Simulation summary

* SnPdK2S4 [I4/mcm]: r²SCAN+rVV10 formation enthalpy -0.95 eV/atom
* Os3Pr2 [Immm]: r²SCAN+rVV10 formation enthalpy -0.06 eV/atom
* NiTaP [Pnma]: r2SCAN formation enthalpy -0.80 eV/atom
* orthorhombic HfCaO3 [Pnma]: HSEsol formation enthalpy -3.56 eV/atom [observed: formation enthalpy = -433 kcal/mol (298 K)]
* TeSO5 [P-1]: r²SCAN+D4 formation enthalpy -1.25 eV/atom
* MoPbO4 [I41/amd]: r²SCAN0 formation enthalpy -1.85 eV/atom [observed: MoPbO4 (wulfenite, I41/a): formation enthalpy = -1051.9 kJ/mol, or -1.817 eV/atom (298.15 K)]
* Hg2Rh [P4/mmm]: r²SCAN+rVV10 formation enthalpy -0.05 eV/atom [observed: formation enthalpy = -13.6 kcal/mol, or -0.197 eV/atom (vapour pressure)]
* Pb2Cu6Sc2Ba3O5 [Pmm2]: r2SCAN formation enthalpy -1.76 eV/atom
* ZnCd2HgO4 [Pmn21]: r2SCAN formation enthalpy -1.06 eV/atom
* PdRhLaP [Cmcm]: r2SCAN formation enthalpy -1.15 eV/atom
* Mg8Si7PoF48 [R-3]: HSE06 formation enthalpy -3.39 eV/atom
* TaAu2AgTe4 [P-42m]: r²SCAN+rVV10 formation enthalpy -0.20 eV/atom
* KHgB2CN [Cm]: r²SCAN+rVV10 formation enthalpy -0.48 eV/atom
* LiY6Al3Se14 [P3]: r2SCAN formation enthalpy -1.76 eV/atom
* Ag2PdTi [P2/m]: r2SCAN formation enthalpy -0.24 eV/atom
* AlBiCl4 [R3]: r2SCAN formation enthalpy -1.41 eV/atom
* hexagonal RuScSi: PBEsol formation enthalpy -0.95 eV/atom
* BiScO4 [P2/c]: r²SCAN+rVV10 formation enthalpy -2.13 eV/atom
* Sn2Ta7H [I4/mmm]: r2SCAN formation enthalpy 0.05 eV/atom
* Zr5B4As2N2 [P-3m1]: r2SCAN formation enthalpy -1.14 eV/atom
* Al4Ni2Co3Si2 [Immm]: r2SCAN formation enthalpy -0.48 eV/atom
* Cr2Ni8O11 [P-1]: r²SCAN+U formation enthalpy -1.47 eV/atom
* Ga3RhO6 [P21/m]: r2SCAN formation enthalpy -1.78 eV/atom
* KCa2Ta3O10 [P21/c]: r2SCAN formation enthalpy -3.18 eV/atom